YCoAl₂ (Cmcm), compare: mixture by DFT-PBEsol -> volume in PBEsol 17.18 Å³ per atom, formation energy in PBEsol -0.548 eV per atom
ScMnSi₂ (Pbam), compare: mixture by DFT-PBEsol -> volume in PBEsol 13.98 Å³ per atom, formation energy in PBEsol -0.726 eV per atom, largest moment on an atom in PBEsol 1.17 μB
Ba₂Pd₅Au₁₂ (R3̄m), compare: mixture by DFT-PBEsol -> volume in PBEsol 18.90 Å³ per atom, formation energy in PBEsol -0.327 eV per atom
YNi₂Ge₃ (I4/mmm), compare: mixture by DFT-PBEsol -> volume in PBEsol 16.07 Å³ per atom, formation energy in PBEsol -0.646 eV per atom
Ni₃Si₄ (R3̄m), compare: mixture by DFT-PBEsol -> volume in PBEsol 12.70 Å³ per atom, formation energy in PBEsol -0.479 eV per atom
LaMgGeSi (I4₁/amd), compare: mixture by DFT-PBEsol -> volume in PBEsol 21.45 Å³ per atom, formation energy in PBEsol -0.668 eV per atom